Simulation summary

gas-phase reaction MoEt6 → MoEt5 + Et / a collision-limit estimate on ωB97M-V//PBE0-D3(BJ) (remark: not checked against measurements; at the collision or kT/h limit) / upper limit of log10 k∞ (k∞ in s⁻¹) at 300 °C: 13.1
gas-phase reaction YCl2(NEtMe) → YCl2 + NEtMe / a collision-limit estimate on r2SCAN-D4//PBE0-D3(BJ) (remark: not checked against measurements) / upper limit of log10 k∞ (k∞ in s⁻¹) at 200 °C: -19.0 / upper limit of log10 k∞ (k∞ in s⁻¹) at 300 °C: -12.3 / upper limit of log10 k∞ (k∞ in s⁻¹) at 400 °C: -7.6
the gas-phase reaction AlH2(OEt) → AlH(OEt) + H / a collision-limit estimate on PBE0-D3(BJ) (remark: not checked against measurements) / upper limit of log10 k∞ (k∞ in s⁻¹) at 200 °C: -20.0 / upper limit of log10 k∞ (k∞ in s⁻¹) at 300 °C: -13.6 / upper limit of log10 k∞ (k∞ in s⁻¹) at 400 °C: -9.1
gas-phase reaction NCl3 → NCl2 + Cl / a collision-limit estimate on PBE0-D3(BJ) (remark: not checked against measurements) / upper limit of log10 k∞ (k∞ in s⁻¹) at 200 °C: 2.3 / upper limit of log10 k∞ (k∞ in s⁻¹) at 300 °C: 4.9 / upper limit of log10 k∞ (k∞ in s⁻¹) at 400 °C: 6.7
the gas-phase reaction GeCl(OiPr)3 → Ge(OiPr)3 + Cl / a collision-limit estimate on r2SCAN-D4//PBE0-D3(BJ) (remark: not checked against measurements) / upper limit of log10 k∞ (k∞ in s⁻¹) at 200 °C: -26.4 / upper limit of log10 k∞ (k∞ in s⁻¹) at 300 °C: -18.7 / upper limit of log10 k∞ (k∞ in s⁻¹) at 400 °C: -13.3
gas-phase reaction SnMeCl3 → SnCl3 + Me / a collision-limit estimate on CCSD(T)//PBE0-D3(BJ) (remark: not checked against measurements) / upper limit of log10 k∞ (k∞ in s⁻¹) at 200 °C: -13.6 / upper limit of log10 k∞ (k∞ in s⁻¹) at 300 °C: -8.1 / upper limit of log10 k∞ (k∞ in s⁻¹) at 400 °C: -4.1
the gas-phase reaction Mn(hfac)2 → Mn(hfac) + hfac, hfac: hexafluoroacetylacetonato / a collision-limit estimate on r2SCAN-D4//PBE0-D3(BJ) (remark: not checked against measurements) / upper limit of log10 k∞ (k∞ in s⁻¹) at 200 °C: -29.5 / upper limit of log10 k∞ (k∞ in s⁻¹) at 300 °C: -20.6 / upper limit of log10 k∞ (k∞ in s⁻¹) at 400 °C: -14.3
gas-phase reaction ZrPh(NMe2)3 → Zr(NMe2)3 + Ph / a collision-limit estimate on ωB97M-V//PBE0-D3(BJ) (remark: not checked against measurements) / upper limit of log10 k∞ (k∞ in s⁻¹) at 200 °C: -21.0 / upper limit of log10 k∞ (k∞ in s⁻¹) at 300 °C: -14.0 / upper limit of log10 k∞ (k∞ in s⁻¹) at 400 °C: -9.1
gas-phase reaction Mo(thd)3 → Mo(thd)2 + thd, thd: 2,2,6,6-tetramethyl-3,5-heptanedionato / a collision-limit estimate on r2SCAN-D4//PBE0-D3(BJ) (remark: not checked against measurements) / upper limit of log10 k∞ (k∞ in s⁻¹) at 200 °C: -25.3 / upper limit of log10 k∞ (k∞ in s⁻¹) at 300 °C: -17.1 / upper limit of log10 k∞ (k∞ in s⁻¹) at 400 °C: -11.3
the gas-phase reaction SnI2 → SnI + I / a collision-limit estimate on CCSD(T)//PBE0-D3(BJ) (remark: not checked against measurements; spin-orbit coupling is treated only roughly) / upper limit of log10 k∞ (k∞ in s⁻¹) at 200 °C: -12.0 / upper limit of log10 k∞ (k∞ in s⁻¹) at 300 °C: -7.2 / upper limit of log10 k∞ (k∞ in s⁻¹) at 400 °C: -3.8
gas-phase reaction SiF3(OMe) → SiF3 + OMe / a collision-limit estimate on PBE0-D3(BJ) (remark: not checked against measurements) / upper limit of log10 k∞ (k∞ in s⁻¹) at 200 °C: -35.7 / upper limit of log10 k∞ (k∞ in s⁻¹) at 300 °C: -26.2 / upper limit of log10 k∞ (k∞ in s⁻¹) at 400 °C: -19.5
gas-phase reaction Ir(allyl)(CO)2 → Ir(allyl)(CO) + CO / a collision-limit estimate on CCSD(T)//PBE0-D3(BJ) (remark: not checked against measurements) / upper limit of log10 k∞ (k∞ in s⁻¹) at 200 °C: -7.4 / upper limit of log10 k∞ (k∞ in s⁻¹) at 300 °C: -3.0 / upper limit of log10 k∞ (k∞ in s⁻¹) at 400 °C: 0.2